Within PET-OMAD-S+D3(BJ) (machine-learned potential), ordered Hf0.5Zr0.5SSe (space group P-3m1) (+2% biaxial strain parallel to (0001), zero out-of-plane strain) is found to have a minimum optical phonon frequency ω_min at the Γ point (imaginary modes negative) of 30.60 cm-1. Within MACE-MPA-0 (machine-learned potential), BaPbSn2O6 (space group P4/mmm) is found to have a minimum optical phonon frequency ω_min at the Γ point (imaginary modes negative) of -93.56 cm-1. hcp Rh (space group P6_3/mmc) was studied in PBE, where its minimum optical phonon frequency ω_min at the Γ point (imaginary modes negative) equals 145.9 cm-1. Within PBEsol, TiWC2 (space group Pmm2) is found to have a minimum optical phonon frequency ω_min at the Γ point (imaginary modes negative) of 152.4 cm-1. GeBiSb3S7 (space group P3m1) was studied in rVV10, where its minimum optical phonon frequency ω_min at the Γ point (imaginary modes negative) equals -49.90 cm-1. Within PET-OMat-S (machine-learned potential), Ir2TlGe2 (space group P-3m1) is found to have a minimum optical phonon frequency ω_min at the Γ point (imaginary modes negative) of 17.89 cm-1. CoCu3 (space group Cmme) was studied in PET-OMat-S (machine-learned potential), where its minimum optical phonon frequency ω_min at the Γ point (imaginary modes negative) equals -97.73 cm-1. Within PET-MAD-S 1.6 (machine-learned potential), marcasite-type RuTe2 (space group Pnnm) is found to have a minimum optical phonon frequency ω_min at the Γ point (imaginary modes negative) of 104.6 cm-1. SnPb2S3 (space group Immm) (+1.5% biaxial strain in the (001) plane) was studied in PBEsol, where its minimum optical phonon frequency ω_min at the Γ point (imaginary modes negative) equals -78.50 cm-1. 4H-Cu (space group P63/mmc) was studied in r2SCAN, where its minimum optical phonon frequency ω_min at the Γ point (imaginary modes negative) equals 77.48 cm-1. Within PET-OMAD-S (machine-learned potential), Al2NP (space group R3m) (uniaxial strain ∥ [1-100]: +1%) is found to have a minimum optical phonon frequency ω_min at the Γ point (imaginary modes negative) of 149.8 cm-1. WO3 (space group Pm-3m) (-3% uniaxial strain along [110], other dimensions held) was studied in PBE, where its minimum optical phonon frequency ω_min at the Γ point (imaginary modes negative) equals -313.3 cm-1. Within PBEsol, K2PdCl4 (space group P4/mmm) (+0.75% biaxial strain in the (001) plane) is found to have a minimum optical phonon frequency ω_min at the Γ point (imaginary modes negative) of 75.72 cm-1. SnO (space group Pmn2_1) (uniaxial strain ∥ [001]: +1%, transverse dimensions constant) was studied in PET-OMat-S+D3(BJ) (machine-learned potential), where its minimum optical phonon frequency ω_min at the Γ point (imaginary modes negative) equals 97.29 cm-1. Within Tersoff (force field), Ge7Si (space group P3m1) (+3% biaxial strain in the (0001) plane) is found to have a minimum optical phonon frequency ω_min at the Γ point (imaginary modes negative) of 70.37 cm-1. PbCaV2O6 (space group P4/mmm) was studied in SevenNet-0 (machine-learned potential), where its minimum optical phonon frequency ω_min at the Γ point (imaginary modes negative) equals -79.50 cm-1.